HSE06 predicts that Si interstitial near the SiO2/Si3N4 interface (4.9 Å inward from interface 2 in amorphous SiO2, bonded to 3 O at q = +4 and to 1 O + 2 Si at q = -2) (remark: one site in one model; shallow levels aren't counted; includes a wider rearrangement of the stack; probably a metastable form; the defect moves or rebonds away from this site; its depth differs with its charge) has a stable charge with the Fermi level at the VBM of amorphous Si3N4 of 3 e.